First-principles data

4H-SiC (#186), C–vacancy complex (C_Si–Vac_Si), 4H polytype, charge -3, spin 1/2, on the hexagonal site of Si and the quasi-cubic site of Si, about Cs symmetry, nucleus: Si with 4 C at 1.87 to 1.89 Å, 4.64 Å from the atom with the most spin, mean of 2 alike; HSE06 (remark: the isotropic part lacks core polarization); principal ²⁹Si hyperfine value (smallest in size) -7.19 MHz; principal ²⁹Si hyperfine value (middle in size) -7.37 MHz; principal ²⁹Si hyperfine value (largest in size) -11.7 MHz
Si, interstitial Re atom (Re_i), charge -1, spin 1, about Td symmetry, nucleus: Si with 4 Si at 2.35 to 2.36 Å, 8.17 Å from the atom with the most spin, mean of 12 alike; HSE06 (remark: sensitive to the k-mesh; the isotropic part lacks core polarization); principal ²⁹Si hyperfine value (smallest in size) -3.24 MHz; principal ²⁹Si hyperfine value (middle in size) -3.31 MHz; principal ²⁹Si hyperfine value (largest in size) -3.93 MHz
beta-Si3N4 (#176), As substitutional on N (As_N), charge -1, spin 1/2, on the N site with 3 Si at a mean 1.74 Å, about C1 symmetry, nucleus: Si with 4 N at 1.73 to 1.76 Å, 3.17 Å from the atom with the most spin; HSE06 (remark: this charge is never the stable one; the isotropic part lacks core polarization); principal ²⁹Si hyperfine value (smallest in size) -78.0 MHz; principal ²⁹Si hyperfine value (middle in size) -78.3 MHz; principal ²⁹Si hyperfine value (largest in size) -89.1 MHz
α-quartz SiO2 (#154), Mg–N complex (Mg_Si–N_O), charge +2, spin 1/2, about C1 symmetry, nucleus: Si with 4 O at 1.59 to 1.70 Å, 2.71 Å from the atom with the most spin; HSE06 (remark: the isotropic part lacks core polarization); principal ²⁹Si hyperfine value (smallest in size) -13.2 MHz; principal ²⁹Si hyperfine value (middle in size) -13.6 MHz; principal ²⁹Si hyperfine value (largest in size) -18.6 MHz